DFT results

With r2SCAN meta-GGA, we obtain for Ni₂CuGa₂ (P4/mbm, tetragonal) a formation energy of -0.2 eV/atom.
With r²SCAN+U, we obtain for PbAc₂CoO₆ (P2₁/c, monoclinic) a formation energy of -2.5 eV/atom.